DFT results

## ZnO(10-10) (wurtzite), hydroxylated, with 3.0 terminal OH/nm², 3.0 bridging OH/nm² and 3.0 H2O/nm², C atom (in C8H24N4Ta; bonded to 3 H and N; one of 8 alike) of the adsorbed product of the step O-H* + Ta(NMe2)5 → O-Ta(NMe2)4* + HNMe2, coverage 0.75 per nm²
r²SCAN on r²SCAN+rVV10 geometries results
remark: the product may have lower forms
Bader charge of C (ground state): 0.39 e
Bader charge of C (with the core hole, counting its charge): -0.75 e
adsorbate's gain of Bader electrons with the core hole (which overstates the charge transfer): 0.10
range of the initial-state C 1s shifts over the like atoms (highest less lowest): 0.33 eV

## fluorinated monoclinic HfO2(-111), with 18.3 F per nm², C atom (bonded to 3 H and In; one of 2 alike) of intact adsorbed InMe3, coverage 0.76 per nm²
r²SCAN on r²SCAN+rVV10 geometries results
remark: the surface is metastable, as it has a lower form; partly dissociated, with a bond stretched by over 18%; at best metastable, as a reacted form is lower; a bond of the surface opens
Bader charge of C (ground state): -0.41 e
Bader charge of C (with the core hole, counting its charge): -1.23 e
adsorbate's gain of Bader electrons with the core hole (which overstates the charge transfer): 0.12
range of the initial-state C 1s shifts over the like atoms (highest less lowest): 0.08 eV

## pristine GaAs(110), C atom (bonded to 3 F and C; C-F 1.34 to 1.35 Å, C-C 1.53 Å) of intact adsorbed hexafluoroacetylacetone (enol), coverage 0.74 per nm²
r²SCAN on r²SCAN+rVV10 geometries results
Bader charge of C (ground state): 1.85 e
Bader charge of C (with the core hole, counting its charge): 0.87 e
adsorbate's gain of Bader electrons with the core hole (which overstates the charge transfer): 0.21

## α-cristobalite SiO2(101) surface with 4.9 single silanol groups per nm², C atom (in C12H29O4Zr; bonded to 3 H and C; one of 8 alike) of reacted Zr(OiPr)4 (turned into C12H29O4Zr (with H from the slab, on O)), coverage 0.61 per nm²
r²SCAN on r²SCAN+rVV10 geometries results
remark: other products may be lower
Bader charge of C (ground state): -0.01 e
Bader charge of C (with the core hole, counting its charge): -1.10 e
adsorbate's gain of Bader electrons with the core hole (which overstates the charge transfer): 0.08
range of the initial-state C 1s shifts over the like atoms (highest less lowest): 0.51 eV

## MoP [P-6m2], C migration by the interstitial mechanism, at the highest saddle for diffusion in three dimensions, C next to 1 P and 1 Mo, host P displaced off the lattice sites
r2SCAN results
Bader charge of C: -1.53 e
Bader volume of C: 10.6 Å³

## clean a-Al2O3 slab, C atom (in C5H7O2; bonded to O and 2 C; one of 2 alike) of reacted acetylacetone (enol) (split into C5H7O2 (on Al) and H (on O)), coverage 0.90 per nm²
r²SCAN on r²SCAN+rVV10 geometries results
remark: one small patch, and a learned potential made the glass; other products may be lower; less sure, as electrons probably drifted into a level that the hole pulls down
Bader charge of C (with the core hole, counting its charge): -0.38 e
adsorbate's gain of Bader electrons with the core hole (which overstates the charge transfer): 0.14

## Ru(0001), with a quarter layer of O in hcp hollows (2×2), C atom (bonded to 3 H and C; C-C 1.53 Å; one of 3 alike) of intact adsorbed Hf(NEtMe)4, coverage 0.57 per nm²
r²SCAN on r²SCAN+rVV10 geometries results
remark: the hole is probably overscreened in this small cell; a charge-transfer final state, so the main line may lie higher
Bader charge of C (with the core hole, counting its charge): -1.12 e
adsorbate's gain of Bader electrons with the core hole (which overstates the charge transfer): 0.52

## pristine AlN(10-10), C atom (in C2H5Zn; bonded to 2 H, C and Zn) of the adsorbed product of the step ZnEt2 → ZnEt* + Et*, coverage 1.08 per nm²
r²SCAN on r²SCAN+rVV10 geometries results
remark: the product may have lower forms
Bader charge of C (ground state): -0.29 e
Bader charge of C (with the core hole, counting its charge): -1.13 e
adsorbate's gain of Bader electrons with the core hole (which overstates the charge transfer): 0.24

## 4H-SiC [P63mc], Sc on Si's site next to interstitial F, 4H polytype, charge 0, on the C site with 4 Si at 1.89 Å and the Si site with 4 C at 1.88 to 1.89 Å
r2SCAN results
Bader charge of C (mean over 2 atoms 2.2 Å from the defect's centre): -2.61 e
Bader charge of C (one atom 2.3 Å from the defect's centre): -2.61 e
Bader charge of C (one atom 2.4 Å from the defect's centre): -1.49 e
Bader charge of Si (one atom 3.0 Å from the defect's centre): 2.75 e
Bader charge of C (one atom 3.1 Å from the defect's centre): -2.60 e
Bader charge of Si (mean over 4 atoms 3.2 Å from the defect's centre): 2.73 e

## OH-terminated anatase TiO2(001) (4.7 terminal OH nm⁻²), C atom (bonded to 3 H and C) of intact adsorbed Si(nPr)(OMe)3, coverage 0.78 per nm²
r²SCAN on r²SCAN+rVV10 geometries results
remark: the real surface's full reconstruction is left out
Bader charge of C (ground state): -0.04 e
Bader charge of C (with the core hole, counting its charge): -1.10 e
adsorbate's gain of Bader electrons with the core hole (which overstates the charge transfer): 0.10

## β-Si3N4(0001) slab terminated by 6.0 NH2 and 6.0 NH per square nanometer of surface, C atom (in a molecule with no bond to the surface; bonded to 3 H and C; one of 3 alike) of intact adsorbed tBuCOOH, coverage 0.67 per nm²
r²SCAN on r²SCAN+rVV10 geometries results
Bader charge of C (ground state): 0.02 e
Bader charge of C (with the core hole, counting its charge): -1.08 e
adsorbate's gain of Bader electrons with the core hole (which overstates the charge transfer): 0.06
range of the initial-state C 1s shifts over the like atoms (highest less lowest): 0.20 eV

## Pt(111), with a quarter layer of O in fcc hollows (2×2), C atom (in C9H9O3Ru; bonded to 2 H and C, and to Pt of the surface) of the adsorbed product of the step Ru(dmbd)(CO)3 → C9H9O3Ru* + H* (Ru(dmbd)(CO)3 dissociates at a C-H bond of one of the diene's methyls; dmbd = 2,3-dimethylbutadiene), coverage 0.94 per nm²
r²SCAN on r²SCAN+rVV10 geometries results
remark: the program warned about the relaxation's electronic state; the product may have lower forms
Bader charge of C (ground state): -0.05 e
Bader charge of C (with the core hole, counting its charge): -1.08 e
adsorbate's gain of Bader electrons with the core hole (which overstates the charge transfer): 0.87

## hydroxylated monoclinic ZrO2(-111) surface (4.5 bridging OH/nm²), C atom (bonded to 2 H, O and C) of intact adsorbed SiMe3(OEt), coverage 0.75 per nm²
r²SCAN on r²SCAN+rVV10 geometries results
remark: a bond of the surface opens
Bader charge of C (ground state): 0.47 e
Bader charge of C (with the core hole, counting its charge): -0.58 e
adsorbate's gain of Bader electrons with the core hole (which overstates the charge transfer): 0.11

## bare TiN(100), C atom (in C5H5; bonded to H and 2 C; C-C 1.39 to 1.43 Å; one of 2 alike) of reacted NiCp2 (split into C5H5Ni (on N) and C5H5 (on Ti)), coverage 0.86 per nm²
r²SCAN on r²SCAN+rVV10 geometries results
remark: other products may be lower
Bader charge of C (ground state): -0.08 e
Bader charge of C (with the core hole, counting its charge): -1.26 e
adsorbate's gain of Bader electrons with the core hole (which overstates the charge transfer): 0.54

## bare Cu(111), C atom (bonded to H, N and 2 C; one of 2 alike) of intact adsorbed (di-sec-butylamino)silane, coverage 1.14 per nm²
r²SCAN on r²SCAN+rVV10 geometries results
Bader charge of C (ground state): 0.38 e
range of the initial-state C 1s shifts over the like atoms (highest less lowest): 0.07 eV

## clean silicon (111) surface with its 2×2 adatom–rest-atom reconstruction, C atom (in C2H6Ga; bonded to 3 H and Ga; one of 2 alike) of reacted GaMe3 (split into C2H6Ga (on Si) and CH3 (on Si)), coverage 0.65 per nm²
r²SCAN on r²SCAN+rVV10 geometries results
remark: the real surface's full reconstruction is left out; other products may be lower
Bader charge of C (ground state): -0.40 e
Bader charge of C (with the core hole, counting its charge): -1.23 e
adsorbate's gain of Bader electrons with the core hole (which overstates the charge transfer): 0.35

## pristine MgO(100), C atom (in C2H6Al; bonded to 3 H and Al; one of 2 alike) of the adsorbed product of the step AlMe3 → AlMe2* + Me*, coverage 0.71 per nm²
r²SCAN on r²SCAN+rVV10 geometries results
remark: the product may have lower forms
Bader charge of C (ground state): -0.80 e
Bader charge of C (with the core hole, counting its charge): -1.40 e
adsorbate's gain of Bader electrons with the core hole (which overstates the charge transfer): 0.13
range of the initial-state C 1s shifts over the like atoms (highest less lowest): 0.20 eV

## clean Si-Co-Si trilayer-terminated CoSi2(111), C atom (bonded to H and 2 C; one of 4 alike) of intact adsorbed HfCp(NMe2)3, coverage 0.91 per nm²
r²SCAN on r²SCAN+rVV10 geometries results
remark: partly dissociated, with a bond stretched by over 18%
Bader charge of C (ground state): -0.04 e
range of the initial-state C 1s shifts over the like atoms (highest less lowest): 0.19 eV

## bare Ir(111), C atom (bonded to 3 C) of intact adsorbed (1,5-cyclooctadiene)(ethylcyclopentadienyl)iridium, coverage 0.63 per nm²
r²SCAN on r²SCAN+rVV10 geometries results
remark: partly dissociated, with a bond stretched by over 18%
Bader charge of C (ground state): -0.05 e

## pristine Cu2O(111), C atom (bonded to O and 2 C; one of 2 alike) of intact adsorbed acetylacetone (enol), coverage 0.81 per nm²
r²SCAN on r²SCAN+rVV10 geometries results
remark: another termination may be more stable; the surface is metastable, as it has a lower form; includes a rearrangement of the slab
Bader charge of C (ground state): 0.77 e
range of the initial-state C 1s shifts over the like atoms (highest less lowest): 0.11 eV

## a-InGaZnO4 with OH coverage of 6.9 nm⁻², C atom (in C4H12N2Zr; bonded to 3 H and N; one of 4 alike) of the adsorbed product of the step O-H* + O-Zr(NMe2)3* → (O)2Zr(NMe2)2* + HNMe2 (earlier: Zr(NMe2)4 binds at O-H and loses NMe2 as HNMe2), coverage 0.86 per nm²
r²SCAN on r²SCAN+rVV10 geometries results
remark: one small patch, and a learned potential made the glass; the surface is metastable, as it has a lower form; the product may have lower forms
Bader charge of C (ground state): 0.36 e
Bader charge of C (with the core hole, counting its charge): -0.76 e
adsorbate's gain of Bader electrons with the core hole (which overstates the charge transfer): 0.17
range of the initial-state C 1s shifts over the like atoms (highest less lowest): 0.25 eV

## clean β-Ga2O3(010) surface, C atom (in C4H10AlO; bonded to 3 H and C; 2.6 Å above the adsorbate-free surface's top heavy atom) of reacted AlMe2(OiPr) (split into C4H10AlO (on Ga and O) and CH3 (on Ga)), coverage 0.73 per nm²
r²SCAN on r²SCAN+rVV10 geometries results
remark: the surface is metastable, as it has a lower form; other products may be lower
Bader charge of C (ground state): -0.04 e
Bader charge of C (with the core hole, counting its charge): -1.11 e
adsorbate's gain of Bader electrons with the core hole (which overstates the charge transfer): 0.15

## pristine NiAl(110), C atom (in a molecule with no bond to the surface; bonded to 3 H and N; C-N 1.45 Å; one of 2 alike) of intact adsorbed Ta(NMe2)5, coverage 1.08 per nm²
r²SCAN on r²SCAN+rVV10 geometries results
remark: the hole is probably overscreened in this small cell; a charge-transfer final state, so the main line may lie higher
Bader charge of C (with the core hole, counting its charge): -0.79 e
adsorbate's gain of Bader electrons with the core hole (which overstates the charge transfer): 0.62

## bare GaN(10-10), C atom (bonded to O and Mo, and to N of the surface) of intact adsorbed Mo(CO)6, coverage 1.01 per nm²
r²SCAN on r²SCAN+rVV10 geometries results
remark: less sure, as electrons probably drifted into a level that the hole pulls down
Bader charge of C (with the core hole, counting its charge): 0.14 e
adsorbate's gain of Bader electrons with the core hole (which overstates the charge transfer): 0.93